Computed values

compound	case	method	Ge-O distance at the transition state (a bond that the reaction forms) [Å]	O-H distance at the transition state (a bond that the reaction forms) [Å]	Ge-H distance at the transition state (a bond that the reaction forms) [Å]	O-H distance at the transition state (a bond that the reaction breaks, shorter of two) [Å]	O-H distance at the transition state (a bond that the reaction breaks, longer of two) [Å]	Ge-Ge distance at the transition state (a bond that the reaction breaks) [Å]
germanium (100) surface in the 2×1 reconstruction with one hydrogen atom at each end of every dimer	etch step (*Ge)2Ge(OH)2 + H2O(g) + H2O(g) → (*Ge)Ge(OH)3 + *GeH + H2O(g) (H2O breaking the Ge-Ge back bond, with a second H2O as the proton's relay; once the site has reacted with 1 H2O), simulation box with 1.28 nm² in-plane area	r2SCAN+rVV10	1.85	1.03	1.81	1.24	1.49	3.70